Computed values

crystal & system & functional & remark & result \\
\hline
low-density non-crystalline InGaZnO$_{4}$ (mass density 4.75 g/cm³) & In atom (with a share of the trapped electrons; neighbours O at 2.13, 2.14, 2.18 and 2.19 Å; nearest metal Ga at 2.66 Å; 2.27 Å from the defect) at an O vacancy holding one H (charge -1; as H on metal; the missing O was bonded to 1 In and 2 Ga; nearest metals Ga at 1.6 Å, Ga at 1.8 Å, In at 2.3 Å, Zn at 3.2 Å and Zn at 3.2 Å) & HSE06 ΔSCF on r2SCAN geometries & not checked against measurements; a learned potential made the glass; metals trap two of the electrons, and in HSE06 such forms are almost never as stable as charge +1; without the cell's charged background, about 0.2 eV higher per unit of positive charge & ΔBE(In 3d) relative to the In mean in the defect-free film -0.14 eV \\
amorphous SiO$_{2}$ with 4.1 OH/nm² & isopropoxodimethylaluminium adsorbed on a full inhibitor layer of (dimethylamino)trimethylsilane (bound by SiMe3(NMe2) + H* → SiC3H9* + C2H7N; 2.8 per nm²), A = 1.45 nm² per cell & transition-state theory on ωB97M-V//r2SCAN+rVV10 & not checked against measurements; one patch of a glass that a learned potential made; the slab has a lower form; with estimated vibrations & activation energy for molecular desorption from the Arrhenius equation at 250 °C 0.63 eV; log10 k$_{des}$ (k$_{des}$ in s⁻¹) for desorption of the intact molecule at 150 °C 10.0; log10 k$_{des}$ (k$_{des}$ in s⁻¹) for desorption of the intact molecule at 250 °C 11.5; log10 k$_{des}$ (k$_{des}$ in s⁻¹) for desorption of the intact molecule at 350 °C 12.4 \\